With Boltzmann equation in r2SCAN+U, we obtain for BaCr3(P2O7)2 [P21/c] (temperature: 600) (remark: without scattering by spins) a r2SCAN+U direction-averaged lattice thermal conductivity κL at 600 K of 1.07 W/mK, a smallest principal value of the lattice thermal conductivity tensor at 600 K from the Boltzmann transport equation with r²SCAN+U of 0.81 W/mK and a lattice thermal conductivity anisotropy κ_max/κ_min at 600 K (r2SCAN+U, BTE) of 1.58.